crystal & symmetry & system & method & remark & result \\
\hline
freestanding Hf$_{0.5}$Zr$_{0.5}$O$_{2}$ membrane with (001) faces and 6 cation layers, derived from the polar oIII polymorph (Pca2_1) & - & polar axis c, Hf and Zr in alternate planes, 1×2 cell, with 2 × (OH⁻ added on the positive face and H⁺ added on the negative face), doped with 1 Y for Hf and 1 interstitial H per 53 Å² cell, dopants in the outermost cation layer at the polarization's negative face & one-shot HSE06 on r2SCAN+rVV10 orbitals and geometries & the same calculation in r2SCAN+rVV10 missed its lab check & E$_{seg}$(Y) relative to the slab's central layers (negative means segregation is preferred) -1.610 eV per Y \\
Rh(CF3COCHCOCF3)(CO) adsorbed on Rh(100) & - & hfac: hexafluoroacetylacetonate & RPBE//rev-vdW-DF2 & the same calculation in rev-vdW-DF2 missed its lab check & ΔE$_{f}$ (vs. Rh(s), CH$_{4}$(g), H$_{2}$O(g), HF(g), H$_{2}$(g)) 12.91 eV \\
aqueous conversion of [TeF3(OH)2]⁻ (distorted square pyramidal, singlet) to [TeOF3]⁻ (seesaw, singlet) & - & atom balance closed with H2O(liq) & LC-ωPBE-D3(BJ)/SMD//B3LYP-D4 with no outer waters & not checked against measurements & standard ΔG at 25 °C 1.0 kJ/mol \\
(10$\bar{1}$0) surface of AlN with one NH$_{2}$ group bonded to each outermost aluminum and one hydrogen atom to each outermost nitrogen & - & band of the bend of NH bonded to three Al (the lower in wavenumber of 2 such; one mode per cell) at the reacting site before the step N-H* + MoO2Cl2 → N-MoO2Cl* + HCl, slab model with a cell area of 0.9 nm² & rev-vdW-DF2 & not checked against measurements & integrated IR absorption intensity per cell, polarised along the surface normal 0.6 km/mol \\
zircon-type ZrSiO$_{4}$ & - & $\mathrm{Y_{Zr}}$-$\mathrm{Y_{Zr}}$ associate, most stable geometry for each charge state & hybrid DFT (HSE06) & the pair may not be bound; not checked against measurements & trace of the relaxation volume tensor for q = -2, E$_{F}$ at the VBM 17.9 Å^3; ΔV$_{rel}$ (q = -2, E$_{F}$ = E$_{C}$) 9.1 Å^3; dΔE_f/dε for (001) in-plane biaxial strain (positive in tension), q = -2, ε$_{F}$ = 0 at the VBM -310 meV/%; linear coefficient of E$_{f}$(ε) for uniaxial stress in the [100] direction, ε > 0 in tension, charge state -2, ε$_{F}$ at the VBM -148 meV/% \\
CuAl$_{2}$ & I4/mcm & C16, [001](110) shear, all other σ$_{ij}$ = 0 & DFT (r2SCAN) & - & volumetric strain at a shear strain of 1.4% 0.0 %; volumetric strain at a shear strain of 3.5% 0.1 %; volumetric strain at a shear strain of 7% 0.2 %; volumetric strain at a shear strain of 10.5% 0.5 %; volumetric strain at a shear strain of 14% 1.0 %; volumetric strain at a shear strain of 17.5% 1.5 % \\
hydroxylated monoclinic HfO2(-111), with 2.3 terminal OH and 2.3 bridging OH per nm² & - & band of the antisymmetric Mo-F stretch of F bonded to Mo (one mode per cell) at the reacting site after the step O-H* + MoF6 → O-MoF5* + HF, 1.3 nm² cell & DFT (PBEsol) & such values missed their lab check in r2SCAN+rVV10; other bonds also changed, which the equation doesn't show; the product may have lower forms & harmonic vibrational frequency 633 cm-1 \\
LaAlO$_{3}$ in the amorphous state & - & reaction Al-O + H2O → Al-OH + H-O of one molecule with one Al-O bond, one representative site: d(Al–O) = 1.78 Å, attacked Al neighbors 4 O, leaving O neighbors 2 Al + 1 La, ∠Al–O–X = 114°, 122° from this bond & PBE0-D3(BJ) on r2SCAN+rVV10 geometries & a learned potential made the glass & calculated supercell bandgap at the Γ point prior to insertion of the molecule 5.87 eV; calculated reactant-state energy gap of the cell at the Gamma point (molecule alongside) 5.88 eV; calculated supercell bandgap at the Γ point in the transition state 5.84 eV; calculated supercell band gap at Γ in the product state 5.81 eV \\
otherwise unpassivated Ge(001)-(2×1) & - & reaction SiHCl2* → SiHCl* + Cl* (decomposition of an adsorbed fragment; the group's Cl moves to a surface Ge atom that is three or more bonds from its site, and its Si atom bonds to a surface Ge atom that is two bonds from its site) at the two atoms of one dimer (Ge-SiHCl2 and Ge-H), 2.56 nm² simulation cell & r2SCAN+rVV10 & this method missed its lab check on barriers; a state with two lone dangling bonds may have a lower, spin-polarized form; the reference surface relaxed to a lower form & E$_{a}$ 1.23 eV; reverse activation barrier E$_{a}$(rev) 0.73 eV \\
In-Ga-Zn oxide (amorphous, 2:3:1 metal atomic ratio) & - & O atom (bonded to 1 In and 2 Ga; to 2 In and 2 Ga without the defect; 3.48 Å from the defect) at interstitial H (charge -1; as a hydroxyl; nearest metals Zn at 2.3 Å, Zn at 2.4 Å, Ga at 2.5 Å, Ga at 2.6 Å and Zn at 2.7 Å) & HSE06 on r2SCAN geometries & such values missed their lab check; a learned potential made the glass; metals trap two of the electrons, and in HSE06 such forms are almost never as stable as charge +1 & ¹⁷O C_Q 4.77 MHz \\
(01$\bar{1}$2)-oriented InF$_{3}$ surface & - & ligand transfer F* + SiCl4 → Cl* + SiFCl3, which hands Cl to a top In atom (originally bonded to 6 F; already with 1 Cl in place of as many F), in-plane supercell area: 1.17 nm2 & rev-vdW-DF2//r2SCAN+rVV10 & r2SCAN+rVV10 missed its lab check on barriers; a lower path may exist; other bonds change too & reverse barrier from the adsorbed products 1.07 eV \\
amorphous Ga-Zn mixed oxide with a molar Ga-to-Zn ratio of 2:1 & - & Zn atom (bonded to 4 O; 3.15 Å from the defect) at interstitial H (charge +1; as a hydroxyl; nearest metals Ga at 2.4 Å, Ga at 2.6 Å, Zn at 2.6 Å, Ga at 2.6 Å and Zn at 3.2 Å) & LAK on r2SCAN geometries & such values missed their lab check; a learned potential made the glass & QCC C_Q for Zn-67 13.7 MHz \\